{"formula": "c-Si", "case": "substitutional Cd, charge -1, spin 1/2, about Cs symmetry, nucleus: Si with 4 Si at 2.35 to 2.36 Å, 3.72 Å from the atom with the most spin", "xc": "DD-PBE0 on HSE06 geometries", "remark": "sensitive to the k-mesh; the isotropic part lacks core polarization", "Si-29 contact hyperfine constant [MHz]": -16.7, "silicon-29 dipolar hyperfine coupling constant (A∥ − A_iso)/2 [MHz]": -4.21}